{"formula": "sapphire (Al2O3)", "case": "C–vacancy complex (C_Al–V_Al), charge +1, spin 3/2, about C1 symmetry, nucleus: O with 4 Al at 1.87 to 2.01 Å, 10.32 Å from the atom with the most spin", "xc": "PBEsol on HSE06 geometries", "remark": "a state with opposed spins is lower; the ground state is unsure", "isotropic ¹⁷O hyperfine coupling a [MHz]": -5.92, "axial ¹⁷O hyperfine coupling b (A∥ = a + 2b) [MHz]": -7.83, "quadrupole coupling eQVzz/h of ¹⁷O [MHz]": 2.97, "net spin on the atom (in its Voronoi cell) [electrons]": 0.144}
{"formula": "quartz (SiO2)", "sg": "P3_221, No. 154", "case": "B–Na complex (B_Si–Na_i), charge -1, spin 1/2, about C1 symmetry, nucleus: O with 2 Si at 1.60 to 1.66 Å, 1.66 Å from the atom with the most spin", "xc": "PBEsol on HSE06 geometries", "remark": "this charge is never the stable one", "isotropic ¹⁷O hyperfine coupling a [MHz]": -62.8, "axial ¹⁷O hyperfine coupling b (A∥ = a + 2b) [MHz]": -2.29, "quadrupole coupling eQVzz/h of ¹⁷O [MHz]": -5.49, "net spin on the atom (in its Voronoi cell) [electrons]": 0.027}
{"formula": "HfZrO4", "sg": "Pc", "case": "La on Hf's site next to a vacancy of O, polar orthorhombic phase, Hf and Zr in alternate (001) planes, charge +2, spin 1/2, on the O site with 2 Hf and 1 Zr at a mean 2.11 Å, about C1 symmetry, nucleus: O with 2 Hf at 2.14 to 2.20 Å, 1 Zr at 2.28 Å and 1 O at 2.33 Å, with the most spin", "xc": "PBEsol on HSE06 geometries", "remark": "the defect's images may have set the spin's place", "isotropic ¹⁷O hyperfine coupling a [MHz]": -28.9, "axial ¹⁷O hyperfine coupling b (A∥ = a + 2b) [MHz]": -74.4, "quadrupole coupling eQVzz/h of ¹⁷O [MHz]": -6.81, "net spin on the atom (in its Voronoi cell) [electrons]": 0.484}
{"formula": "monoclinic HfO2", "sg": "P21/c", "case": "Tc on Hf's site, charge -2, spin 1/2, about C1 symmetry, nucleus: O with 3 Hf at 2.10 to 2.19 Å and 1 Tc at 2.33 Å, 2.33 Å from the atom with the most spin", "xc": "r2SCAN on HSE06 geometries", "remark": "in a test radical the isotropic part was over 25% off the all-electron value", "isotropic ¹⁷O hyperfine coupling a [MHz]": -10.1, "axial ¹⁷O hyperfine coupling b (A∥ = a + 2b) [MHz]": -2.04}
{"formula": "monoclinic ZrO2", "sg": "P21/c", "case": "Nb on Zr's site next to a vacancy of O, charge 0, spin 1/2, on the O site with 4 Zr at a mean 2.21 Å, about C1 symmetry, nucleus: O with 1 Nb at 2.04 Å and 2 Zr at 2.07 to 2.14 Å, 2.04 Å from the atom with the most spin", "xc": "HSE06", "isotropic ¹⁷O hyperfine coupling a [MHz]": 1.91, "axial ¹⁷O hyperfine coupling b (A∥ = a + 2b) [MHz]": -4.82, "net spin on the atom (in its Voronoi cell) [electrons]": 0.046, "net p spin on the atom (in its PAW sphere) [electrons]": 0.011}
{"formula": "A-type La2O3", "case": "Ge–vacancy complex (Ge_La–V_La), charge -1, spin 1/2, about C1 symmetry, nucleus: O with 4 La at 2.37 to 2.48 Å, 2.78 Å from the atom with the most spin", "xc": "r2SCAN on HSE06 geometries", "remark": "this charge is never the stable one; in a test radical the isotropic part was over 25% off the all-electron value", "isotropic ¹⁷O hyperfine coupling a [MHz]": -12.0, "axial ¹⁷O hyperfine coupling b (A∥ = a + 2b) [MHz]": -12.2}
{"formula": "cubic Y2O3", "case": "vacancy–H complex (V_Y–H_i), charge -1, spin 1/2, on the Y site with 6 O at a mean 2.28 Å, about C1 symmetry, nucleus: O with 3 Y at 2.29 to 2.39 Å, with the most spin", "xc": "r2SCAN on HSE06 geometries", "remark": "this charge is never the stable one; in a test radical the isotropic part was over 25% off the all-electron value", "isotropic ¹⁷O hyperfine coupling a [MHz]": -87.2, "axial ¹⁷O hyperfine coupling b (A∥ = a + 2b) [MHz]": -115}
{"formula": "HfSiO4", "sg": "I41/amd", "case": "vanadium (V, which isn't a vacancy) on Hf's site, charge -1, spin 1, about Cs symmetry, nucleus: O with 1 Si at 1.62 Å, 1 Hf at 2.10 Å and 1 V at 2.28 Å, 2.28 Å from the atom with the most spin", "xc": "PBEsol on HSE06 geometries", "isotropic ¹⁷O hyperfine coupling a [MHz]": 0.56, "axial ¹⁷O hyperfine coupling b (A∥ = a + 2b) [MHz]": 0.85, "net spin on the atom (in its Voronoi cell) [electrons]": -0.007}
{"formula": "anatase TiO2", "case": "Al–N complex (Al_Ti–N_O), charge +1, spin 1/2, about Cs symmetry, nucleus: O with 3 Ti at 1.92 to 1.99 Å, 3.68 Å from the atom with the most spin, mean of 2 alike", "xc": "PBEsol on HSE06 geometries", "isotropic ¹⁷O hyperfine coupling a [MHz]": -2.36, "axial ¹⁷O hyperfine coupling b (A∥ = a + 2b) [MHz]": -1.37, "quadrupole coupling eQVzz/h of ¹⁷O [MHz]": -0.83, "net spin on the atom (in its Voronoi cell) [electrons]": 0.009}
{"formula": "magnesium oxide MgO", "sg": "Fm-3m, No. 225", "case": "Li–Li complex (Li_Mg–Li_Mg), charge -1, spin 1/2, about C2v symmetry, nucleus: O with 6 Mg at 2.10 to 2.17 Å, 2.78 Å from the atom with the most spin", "xc": "HSE06", "remark": "HSE06, which gave the structure, may spread the hole too far", "isotropic ¹⁷O hyperfine coupling a [MHz]": -12.7, "axial ¹⁷O hyperfine coupling b (A∥ = a + 2b) [MHz]": -18.0, "quadrupole coupling eQVzz/h of ¹⁷O [MHz]": -2.25, "field-gradient asymmetry η": 0.21, "net spin on the atom (in its Voronoi cell) [electrons]": 0.105, "net s spin on the atom (in its PAW sphere) [electrons]": 0.002}
{"formula": "β-Ga2O3", "sg": "C2/m, No. 12", "case": "Au dopant on a Ga site, charge -1, spin 1/2, on the Ga site with 6 O at a mean 2.00 Å, about C1 symmetry, nucleus: O with 2 Ga at 1.81 to 1.91 Å and 1 Au at 2.15 Å, 2.15 Å from the atom with the most spin", "xc": "r2SCAN on HSE06 geometries", "remark": "in a test radical the isotropic part was over 25% off the all-electron value", "isotropic ¹⁷O hyperfine coupling a [MHz]": -73.1, "axial ¹⁷O hyperfine coupling b (A∥ = a + 2b) [MHz]": -22.0}
{"formula": "rutile GeO2", "case": "Os dopant on a Ge site, charge +1, spin 3/2, about D2h symmetry, nucleus: O with 3 Ge at 1.88 to 1.91 Å, 3.45 Å from the atom with the most spin, mean of 4 alike", "xc": "r2SCAN on HSE06 geometries", "remark": "the ground state is unsure; in a test radical the isotropic part was over 25% off the all-electron value", "isotropic ¹⁷O hyperfine coupling a [MHz]": -3.28, "axial ¹⁷O hyperfine coupling b (A∥ = a + 2b) [MHz]": -0.57}